Calculated properties

Ti2Rh2ZnCu (C2/m) | r2SCAN | ΔEf -0.56 eV/atom
NbWMn2 (P4/mmm, #123), P4/mmm order with 67% unlike pairs | MACE-MPA-0 (machine-learned potential) | ΔEf -0.05 eV/atom
NaCoRhF6 (P312, #149) | rSCAN (remark: doubtful: it includes the strain energy of another functional's geometry) | ΔEf -2.19 eV/atom
AlPd6Te (P4/mmm) | PET-OMat-S (machine-learned potential) | ΔEf -0.42 eV/atom